Calculated properties

matlockite-type BaFCl (space group P4/nmm, No. 129), oxygen dopant on a fluorine site (O(F)), doped with 25% oxygen by DFT (r2SCAN) → net spin magnetisation per cell 1 Bohr magnetons